crystal, theory, remark, result
surface reaction Zn(C2H5)2F(ads) + RuOF3(ads) → RuO(C2H5)F3(ads) + Zn(C2H5)F(ads) on Ru(0001), harmonic transition-state theory on rev-vdW-DF2, this method missed its lab check on barriers; further bonds break past the saddle, "log10 of the forward rate constant in s⁻¹ (200 °C, per site at unit coverages) 5.8; log10 of the forward rate constant in s⁻¹ (300 °C, per site at unit coverages) 7.0; log10 of the forward rate constant in s⁻¹ (400 °C, per site at unit coverages) 7.9; log10 of the backward rate constant in s⁻¹ (300 °C, per site at unit coverages) 3.4"
the reaction CCHCHCC* → CHCC* + CHC* on Mo(111), harmonic transition-state theory on optB88-vdW//rev-vdW-DF2, the same calculation in rev-vdW-DF2 missed its lab check on barriers; a much lower path may exist, "log10 of the forward rate constant in s⁻¹ (200 °C) 0.9; log10 of the forward rate constant in s⁻¹ (300 °C) 3.1; log10 of the forward rate constant in s⁻¹ (400 °C) 4.7; log10 of the backward rate constant in s⁻¹ (300 °C, per site at unit coverages) -0.9"